Simulation summary

When triclinic ZrSnS3Te in P1, No. 1 (SL with (m, n) = (3, 3)) is calculated with DFT (PBE), the harmonic mean of the directional hole effective masses is 4.002 m₀.
We ran DFT (PBEsol) on Na2TaNbO6 in Pmm2 (2 + 2 superlattice) (remark: doubtful) and found that its harmonic mean of the directional hole effective masses is 1.654 m₀.